DFT results

## interstitial O in a-InGaZnO4 cooled at a rate of 270 K ps⁻¹, mean of the values at the individual sites
HSE06 results
remark: a learned potential made the glass; not checked against measurements; it may sooner change its charge at some sites; a lower hop is often missed
lowest single-hop barrier (charge -2, the spare oxide ion moves on): 0.79 eV